DFT results

Al4InNPAs3 (No. 8) was studied in GFN1-xTB (tight binding), where its polycrystalline shear modulus in the Voigt-Reuss-Hill approximation equals 27.62 GPa, its modulus of elasticity (Hill average) equals 73.04 GPa, its VRH Poisson's ratio equals 0.322, its Vickers hardness HV from an empirical formula equals 4.171 GPa, its speed of sound (longitudinal, polycrystalline) equals 5.098 km/s and its polycrystalline transverse sound velocity equals 2.612 km/s.